Calculated properties

formula; symmetry; functional; optical permittivity ε_opt; refr. index; refractive index anisotropy (Δn); sub-bandgap reflectance; electronic dipole polarizability [Å³ per formula unit]; highest polar LO phonon frequency [cm^-1]
AgInSeS; I212121; r2SCAN and r2SCAN+rVV10; 7.38; 2.72; 0.016; 0.213; 16.7; 331